First-principles data

## PbSrTi2O6 (lead strontium titanium oxide) (P4mm, No. 99)
WC results
mh* (harmonic average over directions): 1.488 m_e